Sc4AlGa3 in Cm, at 10 GPa; SG4; density of states within about 0.2 eV of the Fermi energy 1.029 states/eV per atom
V2CO in P4/mmm; PBEsol (remark: not the ground state); C12 329.3 GPa; C13 96.54 GPa; C33 601.0 GPa; C44 104.9 GPa; maximum local spin moment 0.482 Bohr magnetons; Poisson's ratio (Hill) 0.290
orthorhombic MgSSb in Pmn2_1; MACE-MPA-0 (machine-learned potential); heat of formation -0.60 eV/atom
hexagonal SSeTlY in P-6m2, -2.4% uniaxial strain parallel to [0001]; HSE06 (remark: without LO-TO splitting); highest-frequency Γ mode without LO–TO splitting 284 cm⁻¹
WC-type tantalum nitride, -0.75% biaxial strain parallel to (10-10); r2SCAN; density of states within about 0.2 eV of the Fermi energy 0.026 states/eV per atom; strain energy E_s 3.144 meV atom⁻¹; ⟨σ_∥⟩ (tension positive) -6.356 GPa
tetragonal Au2MgMnN2Ni4 in I4/mmm, -2% biaxial strain parallel to (100); LDA (remark: not the ground state); net spin moment 0.35 μB per atom
Ba3Mg2 in P-3m1; AM05; heat of formation 0.06 eV/atom
rhombohedral Al3FeYZr in R3m; PET-OMat-S (machine-learned potential); heat of formation -0.41 eV/atom
rhombohedral Pb3Se2Sn2Te3 in R3m, -0.8% uniaxial strain parallel to [1-100]; r2SCAN; volume 31.5 Å³/atom
tetragonal Al3CuIr in I4mm; optB88-vdW; volume 14.4 Å³/atom
Ag2CdSiO4 in I-42m, on the lattice of Ag2ZnSiO4; PBEsol (remark: without LO-TO splitting); highest-frequency Γ mode without LO–TO splitting 954 cm⁻¹
trigonal SeTeTi in P-3m1, lattice fixed to that of HfSeTe; r²SCAN+D3(BJ); average nearest-neighbour interatomic distance 2.706 Å; average distance from the Ti site to its 6 nearest neighbors 2.706 Å
tetragonal BiCuOSe in P4/nmm, P = 3 GPa; PBEsol; a-axis length 3.872 Å; cell parameter along the c axis 8.732 Å; density ρ 9.322 g cm⁻³; average nearest-neighbour interatomic distance 2.389 Å; d_min(Se–first shell) 2.466 Å; distance from selenium to the furthest atom in its first coordination sphere 2.466 Å [experiment: BiCuOSe (ZrCuSiAs type, P4/nmm) at ambient pressure: a = 3.927, c = 8.929 Å, density 8.9 g/cm³ (298 K, theoretical density from lattice parameters)]
chalcopyrite copper aluminum diselenide in I-42d, -2% biaxial strain parallel to (100); ωB97X; theoretical E_g^dir 6.862 eV [experiment: unstrained CuAlSe2 (chalcopyrite, I-42d): band gap 2.7 eV (298 K)]
CdSe in Fm-3m, +1% biaxial strain in the (001) plane; WC; density of states within about 0.2 eV of the Fermi energy 0.325 states/eV per atom; Fermi-surface average of v_F 4.033 10⁵ m/s
cubic cadmium peroxide, -1.2% biaxial strain parallel to (110); PBEsol; static dielectric constant ε_0 10.1
tetragonal AuCaSnZn2 in I4mm; HSE12s; min. optical phonon freq. at Γ (imag. as negative) 56.89 cm⁻¹
trigonal AlAsIn2Sb2 in P3m1, -1% biaxial strain parallel to (0001); LC-ωPBE; theoretical E_g^dir 4.647 eV; strain energy E_s 2.534 meV atom⁻¹; ⟨σ_∥⟩ (tension positive) -1.410 GPa
tetragonal AlZr in P4/nmm; LAK; heat of formation -0.23 eV/atom [experiment: AlZr (Cmcm): formation enthalpy -85 kJ/mol]
LiBC4P4 in P-43m; PBEsol; m_h* (harmonic average over directions) 2.984 m_e; C11 12.88 GPa; C12 12.53 GPa; C44 -0.91 GPa
tetragonal Cd2GeN4Si in I-4; LDA; highest Γ-point phonon frequency of the simulation cell 842.3 cm⁻¹; mixing enthalpy with respect to I-42d CdGeN2 and I-42d CdSiN2 4.899 meV atom⁻¹
ZnHfN2 in I41/amd; PBEsol (remark: without LO-TO splitting); highest-frequency Γ mode without LO–TO splitting 574 cm⁻¹
tetragonal As3Be4Na4P in I4mm; PBEsol (remark: doubtful); electron band mass 0.48 m_e
monoclinic ordered GaP0.25Sb0.75 in Cm, -1.6% biaxial strain parallel to (001); PBEsol; min. optical phonon freq. at Γ (imag. as negative) 32.67 cm⁻¹